{"compound": "Ba2InGaO5", "space_group": "Imma", "method": "DFT-r2SCAN", "energy separation between the two highest valence bands [eV]": 0.52}